Simulation summary

HfSn₂Se₆, 2D sheet / PBEsol / E_vac − E_CBM: 5.6 eV
CuPt-ordered In₀.₅Al₀.₅P(112̄0) surface, 6.0 Å film / PBE+D3(BJ) / E_vac − E_CBM: 4.9 eV
1T-SnSe₂, 2D sheet, 2 layers / LDA / E_vac − E_CBM: 5.4 eV; vs measured: SnSe2 (P-3m1): electron affinity = 5.18 eV (n-type)
SnPtTeSSe₂, neutral missing Te atom in a sheet, 36-atom cell / HSE06 (remark: doubtful) / E_vac − E_CBM: 4.7 eV
SnPb₃O₄ (I4mm), 2D sheet, 2 layers / PBE0@PBE (remark: doubtful) / E_vac − E_CBM: 1.5 eV
Sn₂Ge₄Se₃Te₃(010) surface (Cm), 12.5 Å film / rev-vdW-DF2 / E_vac − E_CBM: 4.3 eV
WSSe (R3m), 2D sheet, 1 layer / PBE+D3(BJ) (remark: doubtful) / E_vac − E_CBM: 3.2 eV
InGaAlP₃(010) surface (Imm2), 8.0 Å film / PBEsol / E_vac − E_CBM: 4.2 eV
zircon LuVO₄(110) surface, 7.5 Å film / PBE / E_vac − E_CBM: 4.9 eV
Al₄PAs₂Sb(112̄0) surface (R3m), 4.1 Å film / r2SCAN / E_vac − E_CBM: 3.7 eV
rock-salt RbBr (Fm-3m), (110) surface, 19.4 Å film / PBE+D3 / E_vac − E_CBM: 1.6 eV
BiSb3Se2Te4, neutral Te vacancy (site 1 of 4) in a sheet, 20-atom cell / PBE (remark: doubtful) / E_vac − E_CBM: 4.2 eV